Calculated properties

Calculations on the TS1 structure for attack of H2SO4 on Ge(OH)3-OGe(OH)3 (a molecular model of GeO2) leading to Ge–O cleavage in water (3 further explicit waters, etchant at 1 mol/L, its parts already together, associative path; at this point: Ge-O forms and H transfer) with ωB97M-V/SMD//B3LYP-D4 yield a Ge-O Wiberg bond order (bond to the leaving group) of 0.72, a charge of the central Ge in Knizia's intrinsic atomic orbital scheme of 1.75 e, an IAO-derived partial atomic charge on the O being displaced of -0.92 e and a Ge-O Wiberg bond order (forming bond) of 0.36.
With r²SCAN+rVV10 with HSE06 band edges, we obtain for As on Se's site in gamma-InSe in R3m (on the 3a site with 3 In neighbours at a mean 2.65 Å) (remark: may be too deep; only probably shallow; this method missed its lab check) a (0/-) acceptor level above the valence band of 0.04 eV and a (0/-) acceptor level below the conduction band of 1.11 eV.
With PBEsol, we obtain for B substituting for Si at the Σ3 (112)[1-10] symmetric tilt grain boundary in fluorite CoSi2 (solute concentration per unit boundary area: 0.96 nm⁻²) (remark: not checked against measurements) a most-stable-site segregation energy, bulk CoSi2 same-site reference, negative when bound of -0.92 eV.
Calculations on a metal with a share of the trapped electrons at interstitial H (charge -1; with two electrons trapped on metals) in a-InGaZnO (In:Ga:Zn = 10:1:1) with HSE06 ΔSCF on r²SCAN geometries (remark: not checked against measurements; a learned potential made the glass; most sites may ionize in a larger cell; some sites aren't minima in HSE06; most sites include a lasting rearrangement of the glass; most sites are probably less stable than at charge +1) yield a 1-sigma scatter of the In 3d core-electron binding energy shift (ΔCEBE) across 23 sites where the atom concerned is indium of 0.26 eV.
Calculations on an O atom (bonded to 2 In, 1 Ga and 1 Zn; 3.25 Å from the defect) at an O vacancy (charge 0; the missing O was bonded to 2 In and 1 Ga; nearest metals Ga at 1.2 Å, In at 1.8 Å, In at 2.6 Å, Ga at 3.3 Å and Zn at 3.6 Å) in a-InGaZnO4 (low density, 5.53 g/cc) with LAK on r²SCAN geometries (remark: such values missed their lab check; a learned potential made the glass) yield a nuclear quadrupole coupling constant C_Q of ¹⁷O of -2.68 MHz.
Calculations on the reaction Ni(dmap)* + H* → Ni* + Hdmap* on Ni(111) (Hdmap: 1-dimethylamino-2-propanol, dmap: 1-dimethylamino-2-propoxide) with rev-vdW-DF2 yield a Ni–C distance in the transition state, breaking bond of 3.30 Å, an O-H separation at the saddle point for the nascent bond of 1.43 Å, a magnitude of the TS imaginary frequency with the slab atoms held fixed of 854 cm⁻¹, a net QTAIM charge on the adsorbate in the transition state of -0.31 e and a ΔZPE‡ (forward) of -0.10 eV.
Calculations on the O–O complex (O_i–O_i) in ordered Hf0.5Zr0.5O2 in Pc, monoclinic (polar orthorhombic phase, Hf and Zr in alternate (001) planes, charge +1, spin 1/2, about C1 symmetry, nucleus: Zr with 7 O at 2.04 to 2.25 Å, 2.18 Å from the atom with the most spin) with DD-PBE0 on HSE06 geometries (remark: this charge is never the stable one; the isotropic part lacks core polarization) yield a ⁹¹Zr anisotropic hyperfine coupling constant b (A∥ = a + 2b) of -0.70 MHz.
With r²SCAN+rVV10, we obtain for a 4-atom Ni cluster on monolayer 1T-HfS2 (lowest flat-lying form) a shortest intracluster Ni–Ni distance of 2.35 Å, a shortest interatomic distance to S in the surface of 2.08 Å, an overall charge state of the cluster from Bader charge analysis of 0.60 e, a net spin magnetisation of the cluster by Hirshfeld partitioning of 0.0 Bohr magnetons and a binding energy of the cluster to the surface, relative to the free cluster in the same frozen geometry (positive if bound) of 9.98 eV.
With ωB97M-V//ωB97X-D3(BJ), we obtain for gaseous Mn(CO) (name: carbonylmanganese) an adiabatic ionization potential of 7.12 eV.
With RPBE, we obtain for interstitial oxygen impurity at an asymmetric coincidence boundary (Σ33, 33.6°) with (-2 -13 5)/(-3 -3 2) planes in bcc molybdenum (site ranked 37 of 90 by stability with a machine-learned interatomic potential (1 = most stable), 0.72 solute atoms/nm²) (remark: not checked against measurements) a ΔE_seg (reference: solute at its most stable site in bulk Mo, negative = favourable) of -1.73 eV.
With a collision-limit estimate on ωB97M-V//PBE0-D3(BJ), we obtain for the gas-phase reaction [La(iBu)3]2 → 2 La(iBu)3 (remark: not checked against measurements) a log10 of the upper-bound first-order rate constant (s⁻¹) in the high-pressure limit at 200 °C of 0.0, a log10 of the upper-bound first-order rate constant (s⁻¹) in the high-pressure limit at 300 °C of 3.4 and a log10 of the upper-bound first-order rate constant (s⁻¹) in the high-pressure limit at 400 °C of 5.8.
With harmonic transition-state theory on rev-vdW-DF2, we obtain for CCHCHCHCCHCHC(a) → CHCHCHC(a) + CCHCHC(a) on oxygen-precovered rhodium (111) at 6.0 O nm⁻² (slab area 1.01 × 10⁻¹⁴ cm² per cell) (remark: this method missed its lab check on clean surfaces' barriers; the layer rearranges into a higher form than its reference, and a lower one may exist; may be too fast, as any rise to the separated fragments isn't counted) a log10 of the reverse rate constant in s⁻¹ at 300 °C, per site at unit coverages of 5.9.
Calculations on pseudomorphic Pt/ZrN(100) with a clean substrate surface with rev-vdW-DF2 (remark: the same calculation in r2SCAN+rVV10 missed its lab check on wetting; includes a change of the substrate itself) yield an energy per atom to add ML 1, referenced to strain-free bulk metal (negative if wetting) of 0.76 eV, a film growth energy per atom for monolayer 2, referenced to the relaxed bulk metal of 0.12 eV and a formation energy of the first monolayer per unit area, from the bulk metal and the bare substrate of 1.16 J m-2.
Calculations on the reaction CH* → C* + H* on Al-terminated θ-CuAl2(001) with optB88-vdW//rev-vdW-DF2 (remark: the same calculation in rev-vdW-DF2 missed its lab check) yield a barrier height from the adsorbed reactant to the transition state of 2.19 eV.
Calculations on dissociation of adsorbed WOF into WO* and F* on Si-terminated t-WSi2(112) (tetragonal) with harmonic transition-state theory on rev-vdW-DF2 (remark: this method missed its lab check on barriers) yield a log₁₀ of the forward rate constant k_f (s⁻¹) at 200 °C of 3.3, a log₁₀ of the forward rate constant k_f (s⁻¹) at 300 °C of 4.9, a log₁₀ of the forward rate constant k_f (s⁻¹) at 400 °C of 6.1 and a log10 of the reverse rate constant in s⁻¹ at 300 °C, per site at unit coverages of 1.4.
With r²SCAN+rVV10, we obtain for the reaction Si-H + H2S → Si-SH + H2 of one molecule with one Si-H bond in hydrogenated amorphous SiCN with 39 atomic percent hydrogen (simulated as Si36N22C28H54) (at one 1.5 Å bond picked for a low product, with the attacked Si bonded to 1 H, 1 N and 2 C, and the leaving H to 1 Si) (remark: this method missed its lab check on reaction energies; the glass is a bond-switching model) an energy change on reaction (starting from the free gas and the empty glass, by-product lost to the gas phase, negative if energetically favoured) of -0.83 eV.
With HSE06, we obtain for the F–Si complex (F_O–Si_La) in hexagonal La2O3 (ground-state configuration in each charge state) (remark: its two charges lie on unlike sites or axes; not checked against measurements) a (2+/0) transition level above the valence band of 4.60 eV, a d(E_T − E_V)/dp, +2/0 level of 13 meV/GPa and a pressure coefficient of E_C − ε(+2/0) of -8 meV/GPa.
With r²SCAN+rVV10, we obtain for polar o-phase (Pca21) Hf0.5Zr0.5O2(001) with IrAl(110) top and bottom contacts shorted together (8 cation planes thick, ordered alloy, CsCl-type IrAl strained to fit the film, abrupt single-domain model, polarization counted from cubic fluorite, polarized from bottom to top, with one O vacancy in the outermost layer at the top interface, one per 79 Å², neutral cell, planes counted from the interface that the polarization points away from) (remark: not checked against measurements) a N(E_F) in cation plane 1 of 0.053 per eV per cation, a N(E_F) in cation plane 2 of 0.0019 per eV per cation, a N(E_F) in cation plane 3 of 0.00015 per eV per cation, a N(E_F) in cation plane 4 of 9.2e-06 per eV per cation, a N(E_F) in cation plane 5 of 2.2e-05 per eV per cation and a N(E_F) in cation plane 6 of 0.00030 per eV per cation.
Calculations on a free pair of neutral neon and chromium atoms (lowest-energy electronic solution found, vs. two non-interacting atoms) with scalar-relativistic ωB97M-V (remark: not checked against measurements) yield an interaction potential at an internuclear distance of 0.9 Å of 70.75 eV, an interaction potential at an internuclear distance of 1 Å of 47.31 eV, an interaction potential at an internuclear distance of 1.1 Å of 30.19 eV, an interaction potential at an internuclear distance of 1.2 Å of 18.99 eV, an interaction potential at an internuclear distance of 1.3 Å of 11.90 eV and an interaction potential at an internuclear distance of 1.4 Å of 7.498 eV.
Calculations on a C atom (in C3H9Si; bonded to 3 H and Si) of reacted SiHMe3 (split into C3H9Si (on W) and H (on W)) on pristine W(110) (at a coverage of 0.88/nm²) with r²SCAN on r²SCAN+rVV10 geometries (remark: other products may be lower) yield a net Bader charge of the carbon atom in the ground state of -0.71 e, an atoms-in-molecules (AIM) charge on C with the core vacancy present and its charge counted of -1.38 e and an adsorbate Bader electron gain in the core-hole state (overstates charge transfer) of 0.54.
With HSE06, we obtain for (Li, Y)-codoped w-ZnO with Li on 4.17% and Y on 4.17% of cation sites (cell and ions relaxed to zero stress, single Zn44Li2Y2O48 SQS cell) (remark: not checked against measurements) a squared thickness-mode coupling factor k_t² of 10.6 %.
With r²SCAN+rVV10, we obtain for the reaction SnCl4(g) → SnCl3* + Cl* (dissociative adsorption; the two halves go to neighbouring atoms of two dimers in one row) at whichever two nearby dimer atoms give the lowest path (bare Ge and bare Ge) on clean Ge(001)-(2×1) surface (slab model with a 2.56 nm² lateral cell) a change in the product's energy relative to the separated reactants on including ZPE of 0.02 eV.
With r²SCAN+rVV10, we obtain for the ligand transfer F* + Sn(acac)2 → acac* + SnF(acac), which hands acac to a top In atom (originally bonded to 3 O and 3 F) on fluorinated In2O3(111) surface of the bixbyite phase at a F coverage of 3.4 nm⁻² (periodic surface cell, 1.78 nm² in area) (remark: this method missed its lab check on barriers; a higher saddle may lie on the way; a lower path may exist; the barrier may be largely the molecule's release from another site) an E(TS) − E(adsorbed state) of 0.91 eV, a transition-state energy relative to the separated reactants of -0.67 eV and a reverse activation energy from the adsorbed products of 1.39 eV.
With LAK on r²SCAN geometries, we obtain for a Zn atom (bonded to 5 O; to 6 O without the defect; 3.60 Å from the defect) at an O vacancy (charge +2; the missing O was bonded to 4 In; nearest metals In at 2.2 Å, In at 2.4 Å, In at 2.4 Å, In at 2.4 Å and Zn at 3.6 Å) in a-InGaZnO (In:Ga:Zn = 5:1:3) (remark: such values missed their lab check; a learned potential made the glass) a ⁶⁷Zn C_Q of 7.7 MHz.
Calculations on NaTl-type LiZn ((111) surface orientation, [10-1] transport direction, no grain boundaries, purely diffuse surface scattering) with r²SCAN + a Boltzmann size-effect model (remark: not checked against measurements; its bulk resistivity comes from a calculation that missed its lab check) yield a ρ(295 K) of a square wire, w = h = 5 nm of 24.9 μΩ-cm, a ρ(295 K) of a square wire, w = h = 10 nm of 15.8 μΩ-cm and a ρ(295 K) of a square wire, w = h = 20 nm of 11.3 μΩ-cm.
Calculations on the P21/c monoclinic phase of ZrO2 with Ti dopants occupying 6.25% of cation sites (epitaxial constraint: polar phase (001), biaxial strain 0%, orientation of lowest energy for this phase, 1 SQS, Zr30Ti2O64) with PBEsol (remark: not checked against measurements) yield an average clamped static dielectric constant of 21.9, an out-of-plane static dielectric constant (constant strain, long axis parallel to the film normal, twofold axis perpendicular to it) of 17.8, a mean high-frequency relative permittivity of 5.46, a lowest principal low-frequency permittivity at constant strain, electronic plus ionic of 17.4, a middle principal static relative permittivity at fixed strain of 23.7 and a highest principal static k value at fixed strain of 24.8.
Calculations on the gas-phase reaction CaEt2 → CaEt + Et with a collision-limit estimate on ωB97M-V//PBE0-D3(BJ) (remark: not checked against measurements) yield a log10 of the upper-bound first-order rate constant (s⁻¹) in the high-pressure limit at 200 °C of -2.4, a log10 of the upper-bound first-order rate constant (s⁻¹) in the high-pressure limit at 300 °C of 1.3 and a log10 of the upper-bound first-order rate constant (s⁻¹) in the high-pressure limit at 400 °C of 3.9.
With B2GP-PLYP-D3(BJ)//ωB97X-D3(BJ), we obtain for gaseous Pt(MeCp) (name: (methylcyclopentadienyl)platinum) (remark: not checked against measurements) a VIE of 6.98 eV, an EA_vert of 1.42 eV and an AEA with rearrangement upon electron attachment of 1.61 eV.
Calculations on one impact of a neutral 5 eV Ar atom on graphite(0001) (incident at 60° from the normal, on a line that passes 1.80 Å from C at the top and 0.95 Å from C at the top, slab at 0 K, depths below the host's highest atom, negative above it) with r²SCAN molecular dynamics (remark: one trajectory, not a mean) yield a distance from the projectile to the nearest atom at 72.8 fs of 2.66 Å, a distance from the projectile to the nearest atom at 88.4 fs of 2.74 Å, a distance from the projectile to the nearest atom at 104 fs of 2.99 Å, a distance from the projectile to the nearest atom at 119.6 fs of 3.26 Å, a distance from the projectile to the nearest atom at 150.7 fs of 3.56 Å and a distance from the projectile to the nearest atom at 166.3 fs of 3.67 Å.
With r²SCAN+rVV10, we obtain for In-doped wurtzite AlN with In on 8.33% of cation sites ((0001) film, in-plane biaxial strain +3%, a single quasi-random Al44In4N48 configuration) a mean Bader charge on Al atoms of 2.49 e, a mean Bader charge on In atoms of 1.56 e and a mean Bader charge on N atoms of -2.42 e.
With PBEsol, we obtain for perovskite BaTiO3:Al,F (1 Al_Ti + 1 F_O per 8 f.u.) (lowest-energy ordering found, stress-free Cm structure, pseudocubic setting with a ≤ b ≤ c, clamped single-domain response at 0 K) (remark: the same calculation in r2SCAN+rVV10 missed its lab check; functionals disagree over twofold along one direction; the cell is polar, so this may be a frozen ferroelectric's response) a smallest eigenvalue of the static dielectric tensor of 28.9, an intermediate principal value of the static permittivity tensor of 146 and a maximum principal static relative permittivity of 187.
Calculations on Cl atom elimination from RhCl2Br upon gas-phase electron capture to leave the RhClBr⁻ anion with r²SCAN-D4//ωB97X-D3(BJ) (remark: not checked against measurements; a ground state's spin is unsure) yield a thermochemical reaction threshold ΔE(0 K) of -0.85 eV.